Calculated properties

| compound | space group | method | remark | energy of mixing from Sc4RhAg3 and Mg4RhAg3 in the P4/mmm structure [meV/atom] |
|---|---|---|---|---|
| tetragonal Mg7ScRh2Ag6 | I4mm | OFR2 | doubtful: it includes the strain energy of another functional's geometry | -28.18 |